{"formula": "HfZrO4", "sg": "Pc", "case": "N_O–N_O center, polar orthorhombic phase, Hf and Zr in alternate (001) planes, charge -1, spin 1/2, on the O site with 2 Hf and 1 Zr at a mean 2.11 Å and the O site with 2 Hf and 2 Zr at a mean 2.19 Å, about C1 symmetry, nucleus: O with 2 Zr at 2.02 to 2.22 Å and 1 Hf at 2.11 Å, 2.86 Å from the atom with the most spin", "xc": "DD-PBE0 on HSE06 geometries", "remark": "this charge is never the stable one", "isotropic part of the ¹⁷O hyperfine tensor [MHz]": -9.13, "¹⁷O dipolar hyperfine coupling T (A∥ = a_iso + 2T) [MHz]": -3.77, "site spin magnetisation (Voronoi-cell integration) [electrons]": 0.021}
{"formula": "polar orthorhombic HfO2", "sg": "Pca21", "case": "Al_Hf–Si_Hf center, charge 0, spin 1/2, about C1 symmetry, nucleus: O with 1 Al at 1.95 Å and 2 Hf at 2.25 to 2.41 Å, with the most spin", "xc": "DD-PBE0 on HSE06 geometries", "remark": "a lower, rearranged state exists; the electron may be partly the host's own", "isotropic part of the ¹⁷O hyperfine tensor [MHz]": -46.7, "¹⁷O dipolar hyperfine coupling T (A∥ = a_iso + 2T) [MHz]": -116, "¹⁷O quadrupolar coupling constant C_Q [MHz]": -11.6, "site spin magnetisation (Voronoi-cell integration) [electrons]": 0.745}
{"formula": "α-Al2O3", "sg": "R-3c", "case": "Re_Al center, charge +2, spin 1, about C1 symmetry, nucleus: O with 3 Al at 1.91 to 2.10 Å and 1 Re at 1.99 Å, 1.99 Å from the atom with the most spin", "xc": "HSE06", "isotropic part of the ¹⁷O hyperfine tensor [MHz]": -1.84, "¹⁷O dipolar hyperfine coupling T (A∥ = a_iso + 2T) [MHz]": -3.69, "¹⁷O quadrupolar coupling constant C_Q [MHz]": 3.38, "asymmetry parameter η": 0.40, "site spin magnetisation (Voronoi-cell integration) [electrons]": 0.050, "p-projected spin magnetization within the atom's PAW sphere [electrons]": 0.022}
{"formula": "baddeleyite (ZrO2)", "case": "Te_O center, charge -1, spin 1/2, on the O site with 3 Zr at a mean 2.09 Å, about C1 symmetry, nucleus: O with 4 Zr at 2.14 to 2.23 Å, 2.14 Å from the atom with the most spin", "xc": "HSE06", "isotropic part of the ¹⁷O hyperfine tensor [MHz]": 1.73, "¹⁷O dipolar hyperfine coupling T (A∥ = a_iso + 2T) [MHz]": -3.17, "¹⁷O quadrupolar coupling constant C_Q [MHz]": -0.96, "asymmetry parameter η": 0.76, "site spin magnetisation (Voronoi-cell integration) [electrons]": 0.039, "p-projected spin magnetization within the atom's PAW sphere [electrons]": 0.003}